We ran harmonic transition-state theory on RPBE//rev-vdW-DF2 on the bond scission of adsorbed CFO that gives CF* and O* on rhodium (100) and found that its log10(k1/s⁻¹), forward step, T = 200 °C is 1.6, its log10(k1/s⁻¹), forward step, T = 300 °C is 3.6, its log10(k1/s⁻¹), forward step, T = 400 °C is 5.0 and its lg(k_rev/s⁻¹) at 300 °C, site-normalised, unit coverages is 2.8.

We ran LAK on r²SCAN geometries on an In atom (bonded to 6 O; 3.83 Å from the defect) (the lower in coupling of 2 such) at an O vacancy holding one H (charge +1; as H on metal; the missing O was bonded to 2 In and 1 Zn; nearest metals Zn at 1.9 Å, In at 2.2 Å, In at 2.6 Å, Zn at 2.7 Å and In at 3.3 Å) in amorphous In-Zn-O with In:Zn = 5:1 (remark: such values missed their lab check, which had only other elements; a learned potential made the glass; includes a lasting rearrangement of the glass; the sign means little, as η is near 1) and found that its nuclear quadrupole interaction constant C_Q(¹¹⁵In) is 119 MHz.